Calculated properties

Task: estimate the HSE06 result for orthorhombic PdSn.
Answer: density of states within about 0.2 eV of the Fermi energy 0.218 states/eV per atom

Q: What does r2SCAN give for In3Al2P2Sb3 (R3m, rhombohedral) (remark: without LO-TO splitting)?
A: The highest optical phonon frequency at Γ is 416 cm⁻¹.

Q: What does HSE06 give for KBrCl2 (R-3m, rhombohedral) ([1-100]–[0001] shear strain: +4.5%)?
A: The calculated lowest direct bandgap is 4.002 eV, the elastic strain energy is 0.132 meV per atom and the shear stress is 0.024 GPa.

Q: What does HSE06 give for gadolinium rubidium thallium sulfide (Gd3RbTl2S6) (C2/m, monoclinic)?
A: The E_f is -1.76 eV per atom.

Q: What does MACE-MPA-0 (machine-learned potential) give for scandium orthophosphate (Cmmm, orthorhombic)?
A: The bulk modulus B_0 is 207 GPa.

Q: What does PBEsol+SOC give for zirconium zinc antimonide (ZrZn2Sb) (I-4m2, tetragonal)?
A: The density of states within about 0.2 eV of the Fermi energy is 0.379 states/eV per atom and the avg. Fermi velocity v_F is 5.064 10⁵ m/s.

Task: estimate the r2SCAN+D3(BJ)-ATM result for Rb2AuCuSe2 (C2/m) (remark: without LO-TO splitting).
Answer: highest optical phonon frequency at Γ 312 cm⁻¹

Q: What does MACE-MPA-0+D3(BJ) (machine-learned potential) give for Ga4AlP3As2 (R3m, rhombohedral) (biaxially strained by +3% in the (10-10) plane)?
A: The elastic strain energy is 17.83 meV per atom and the ⟨σ_∥⟩ (tension positive) is 4.353 GPa.